crystal & space group & theory & elastic constant C13 [GPa] & elastic constant C33 [GPa] & elastic constant C44 [GPa] & Poisson's ratio (Hill average) & longitudinal speed of sound in a polycrystal [km/s] & transverse speed of sound in a polycrystal [km/s] \\
\hline
KTlO2 & P-3m1, no. 164 & PBEsol & 27.96 & 172.5 & 16.85 & 0.330 & 4.041 & 2.034 \\
Cs3Ag3P2 & R-3m, no. 166 & PBEsol & 19.07 & 44.92 & 9.12 & 0.341 & 2.546 & 1.251 \\
Sc2SiTe & R-3m, no. 166 & PBEsol & 55.46 & 116.6 & 59.96 & 0.269 & 5.279 & 2.969 \\
BaCaPH & P63mc, no. 186 & PBEsol & 28.19 & 36.69 & 23.90 & 0.293 & 4.198 & 2.273 \\
CrGe2 & I4/mmm, no. 139 & PBEsol & 90.36 & 304.6 & 148.7 & 0.189 & 6.398 & 3.964 \\
ordered Rb0.5K0.5H & R3m, no. 160 & PBEsol & 3.76 & 35.83 & 7.14 & 0.226 & 3.368 & 2.004 \\
SrAg2S2 & P-3m1, no. 164 & PBEsol & 44.80 & 102.7 & 22.46 & 0.323 & 4.205 & 2.151 \\
RbBeSb & P-6m2, no. 187 & HSE06 & 5.19 & 50.53 & 13.50 & 0.204 & 3.948 & 2.408 \\